First-principles data

[PET-OMat-S (machine-learned potential)] Hf2Si (space group #194): average volume per atom = 18.5 Å3/atom